Computed values

With r²SCAN, we obtain for F11 Ir2 K1 (space group I4/mcm, no. 140) an electric field gradient Vzz at Ir of 1.67 ×10²¹ V/m² and an asymmetry parameter η of the Ir EFG tensor of 0.25.
With r²SCAN, we obtain for Rb2NaHgF6 (space group I4/mmm) an electric field gradient Vzz at Hg of -19.7 ×10²¹ V/m², an asymmetry parameter η of the Hg EFG tensor of 0.00, a Hg NQCC (absolute value) of 185 MHz and a highest nuclear quadrupole resonance frequency of mercury of 92.4 MHz.
Calculations on 193Ir Mössbauer spectroscopy of Ir1 Te4 Y5 (space group I4/mmm, no. 139) with r2SCAN+rVV10 yield a quadrupolar splitting for Ir of 10.10 mm/s, an electric field gradient Vzz at Ir of 65.5 ×10²¹ V/m² and an asymmetry parameter η of the Ir EFG tensor of 0.00.
With HSE06 with a spin-orbit shift, we obtain for monolayer BiITe stacked on monolayer BiI3 a calculated energy gap of BiI3 of 2.035 eV and a calculated energy gap of BiITe of 0.974 eV.
With r²SCAN, we obtain for Ca1 N6 (space group Fddd, no. 70) (calculated at 300 K) a lattice thermal conductivity κL of an individual 100 nm crystallite along the a axis of 3.3 W/(m K), a single-grain lattice thermal conductivity κl (b axis, 100 nm grain) of 3.2 W/(m K) and a κL along c in a single 100 nm grain of 1.9 W/(m K).
Calculations on substitutional cerium on the barium site (CeBa) in Ba1 N2 Si1 (space group Cmce, no. 64) (at the chemical potential limit most favorable to the defect) with r2SCAN with HSE06 band edges yield a defect formation enthalpy with the Fermi energy at midgap of 0.70 eV.
With r²SCAN, we obtain for the 193Ir Mössbauer spectrum of HfRhIr2 (space group P4/mmm) a quadrupolar splitting for Ir of -0.82 mm/s, an electric field gradient Vzz at Ir of -5.11 ×10²¹ V/m² and an asymmetry parameter η of the Ir EFG tensor of 0.54.
With r2SCAN+U, we obtain for F11 Mn6 O1 (space group C2, no. 5) an rms displacement of F along the a axis at 298 K of 0.116 angstrom, a b-axis RMS displacement of F at 298 K of 0.126 angstrom and a square root of the c-axis mean-square displacement (MSD) of F at 298 K of 0.123 angstrom.